First-principles data

CrOsCo4Al2 (space group R-3m, rhombohedral); DFT-PBEsol; formation energy -0.14 eV per atom
ordered AgBS1.5Se0.5 (space group P1, triclinic), P1 ordered phase, 40% dissimilar pairs; DFT-PBEsol; formation energy -0.23 eV per atom
Sc4Bi3Te (space group Cmmm, orthorhombic); DFT-PBEsol; formation energy -0.87 eV per atom
VCuAl (space group P4/nmm, tetragonal); PET-OMAD-S (machine-learned potential); formation energy -0.19 eV per atom
MgBeCd4Se6 (space group P3m1, trigonal); DFT (r2SCAN); formation energy -0.83 eV per atom
ordered CaMgSi0.5Ge0.5 (space group Pmc21, orthorhombic); PBEsol+D3(BJ) (remark: doubtful: it includes the strain energy of another functional's geometry); formation energy -0.61 eV per atom
Y2RuCo3 (space group R-3m, rhombohedral); DFT (LDA) (remark: doubtful); formation energy -0.27 eV per atom
L10 FeNi (space group P4/mmm); MACE-MPA-0 (machine-learned potential); formation energy -0.05 eV per atom